Task: estimate the r2SCAN+rVV10//rev-vdW-DF2 result for CH3N* → CH2N* + H* on the Ni/Si-terminated NiSi(010) surface (lattice parameters b < a < c) (remark: not checked against measurements).
Answer: surface reaction energy ΔE, each adsorbate in its own cell 0.34 eV

Task: estimate the r2SCAN+rVV10 result for the reaction Ge-S + NH3 → Ge-NH2 + H-S of one molecule with one Ge-S bond in vitreous GeS2 (attack on Ge bonded to 2 S, cleaving one 2.42 Å bond to S that bridges 2 Ge at 89°, site chosen for low product energy) (remark: this method missed its lab check on reaction energies; a learned potential made the glass; other bonds change too; includes a lasting rearrangement of the glass; the search may have missed a lower form).
Answer: Δ_rE relative to the infinitely separated molecule and glass, negative if exoergic -0.09 eV

Q: What does RPBE//r2SCAN+rVV10 give for the etch step (*Ge)(*GeF)GeF2 + H(g) → (*GeF)GeHF2 + *Ge• (H• breaking the Ge-Ge back bond; once the site has reacted with 1 F2) on Ge(110), with one F on each top Ge atom (1.36 nm² cell) (remark: not checked against measurements)?
A: The energy of reaction, separated reactants to product is -2.45 eV.

Task: estimate the rev-vdW-DF2 result for the reaction Ir(EtCp)(cod)* + O* → Ir(cod)* + cyclo[C(CH2CH3)(O)CHCHCHCH]* on Ir(100) (cod: 1,5-cyclooctadiene) (remark: this method puts whole depositions too far uphill).
Answer: surface reaction energy ΔE, each adsorbate in its own cell -3.28 eV

Task: estimate the ωB97M-V//r2SCAN+rVV10 result for the ligand transfer Cl* + CF3COOH → CF3COO* + HCl, which hands CF3COO to a top Hf atom (originally bonded to 4 O and 3 Cl) on Cl-covered monoclinic HfO2(-111), 9.2 Cl atoms/nm² (1.31 nm² slab cell) (remark: not checked against measurements; a far lower form of the product probably exists; includes the strain of a crowded layer).
Answer: energy of the adsorbed product state with respect to the separated reactants -0.26 eV

Task: estimate the RPBE//rev-vdW-DF2 result for Al(CH3CH(CH2)CH3)3F* + RuF4* → Al(CH3CH(CH2)CH3)2F* + Ru(CH3CH(CH2)CH3)F4* on the Al/Ru-terminated RuAl(110) surface (remark: this method puts whole depositions too far uphill).
Answer: surface reaction energy ΔE, each adsorbate in its own cell -0.89 eV

Task: estimate the HSE06-D3(BJ)//r2SCAN+rVV10 result for the ligand transfer O* + SF4 → O-SF3* + F*, which hands F to a top Cu atom (originally bonded to 3 O) on pristine CuO(111) surface (1.39 nm² slab cell) (remark: not checked against measurements; r2SCAN+rVV10 distorts this crystal's cell).
Answer: energy of reaction, separated reactants to product -1.32 eV

Q: What does r2SCAN+rVV10//rev-vdW-DF2 give for H2O* → OH* + H* on Mo(321) precovered with 7.2 Cl/nm² (slab cell with a surface area of 1.11 nm²) (remark: not checked against measurements)?
A: The surface reaction energy ΔE, each adsorbate in its own cell is -1.43 eV.

Q: What does rev-vdW-DF2 give for C2H2* dissociation to CHC* and H* on the Al/Rh-terminated RhAl(110) surface at a preadsorbed Al coverage of 15.8 nm⁻² (slab cell with a surface area of 1.01 nm²) (remark: not checked against measurements; the surface itself rearranges; an adsorbed state may be short-lived)?
A: The surface reaction energy ΔE, each adsorbate in its own cell is 0.78 eV.

Q: What does rev-vdW-DF2 on r2SCAN+rVV10 geometries give for the reaction Ge-Ge + HCl → Ge-Cl + H-Ge of one molecule with one Ge-Ge bond in vitreous GeSe (at a 2.47 Å bond chosen as representative, where the Ge under attack is bound to 2 Se and 2 Ge and the departing Ge to 2 Se and 2 Ge, the latter's back bonds at 91°, 102° and 151° to the bond) (remark: the same calculation in r2SCAN+rVV10 missed its lab check on reaction energies; a learned potential made the glass)?
A: The Δ_rE relative to the infinitely separated molecule and glass, negative if exoergic is 1.29 eV.

Task: estimate the rev-vdW-DF2 on r2SCAN+rVV10 geometries result for the reaction Hf-O + H2 → Hf-H + H-O of one molecule with one Hf-O bond in vitreous La2Hf2O7 (lowest located in a site search for this bond type) (remark: the same calculation in r2SCAN+rVV10 missed its lab check on reaction energies; a learned potential made the glass; the search is unsure in glasses with a metal; the energy may include a settling of the glass).
Answer: Δ_rE relative to the infinitely separated molecule and glass, negative if exoergic 0.09 eV

Q: What does optB88-vdW//rev-vdW-DF2 give for CHCHCHCH(ads) → CHCHCCH(ads) + H(ads) on HfN(100) with mixed Hf/N termination (remark: not checked against measurements)?
A: The surface reaction energy ΔE, each adsorbate in its own cell is 0.45 eV.

Task: estimate the optB88-vdW//rev-vdW-DF2 result for the reaction O3* → O2* + O* on Rh(111) precovered with 9.9 O per nm² (1.01 nm² cell) (remark: not checked against measurements; the layer rearranges into a higher form than its reference, and a lower one may exist; it may split as it lands; the search may have missed a lower arrangement of the layer).
Answer: surface reaction energy ΔE, each adsorbate in its own cell -1.50 eV

Q: What does r2SCAN+rVV10 give for the reaction Zr-O + H2S → Zr-SH + H-O of one molecule with one Zr-O bond in vitreous ZrO2 (attack on Zr bonded to 6 O, cleaving one 1.96 Å bond to O that bridges 2 Zr at 146°, site chosen for low product energy) (remark: this method missed its lab check on reaction energies; a learned potential made the glass; other bonds change too; the search is unsure in glasses with a metal)?
A: The Δ_rE relative to the infinitely separated molecule and glass, negative if exoergic is 0.24 eV.

Task: estimate the optB88-vdW//rev-vdW-DF2 result for the reaction CH3CH(CH3)N* → CH3C(CH3)N* + H* on Al/Cu-terminated η2-CuAl(001) (axes b < c < a) (remark: not checked against measurements).
Answer: surface reaction energy ΔE, each adsorbate in its own cell -0.31 eV

Task: estimate the r2SCAN+rVV10 result for the reaction Si-O + HCl → Si-Cl + H-O of one molecule with one Si-O bond in amorphous Si30B8O72 (borosilicate glass, 4 B : 15 Si) (one representative site, d(Si–O) = 1.61 Å, ∠Si–O–Si = 144°, attacked Si bound to 4 O, leaving O to 2 Si) (remark: this method missed its lab check on reaction energies; the glass is a bond-switching model).
Answer: Δ_rE relative to the infinitely separated molecule and glass, negative if exoergic 0.79 eV